First-principles data

According to r2SCAN meta-GGA, Hf5ZrO6 in P-6 has a formation enthalpy of -2.81 eV per atom. At the DFT-LDA level, CaMgAuAl in C2/m (remark: doubtful: it includes the strain energy of another functional's geometry) shows a formation enthalpy of -0.58 eV per atom. At the r2SCAN meta-GGA level, TaTiW₄Re₈ in Amm2 shows a formation enthalpy of -0.02 eV per atom. According to DFT-LDA, Cd₃Al₂GaBi₃Te₃ in Cm has a formation enthalpy of -0.18 eV per atom.